Calculated properties

Within SCAN+rVV10, TiIrRhIn in I-4m2 (+1% biaxial strain in the (001) plane) is found to have a density of states within about 0.2 eV of the Fermi level of 0.272 states/eV per atom, a mean Fermi velocity of 6.602 10⁵ m/s, an energy relative to the unstrained cell of 2.411 meV/atom and a mean in-plane stress, positive in tension of 3.026 GPa.